At the mBEEF level, HgIn2TeSe3 (space group Cm) shows a HgIn2Se4–HgIn2Te4 mixing energy (P-42m endmembers as reference) of 4.631 meV per atom.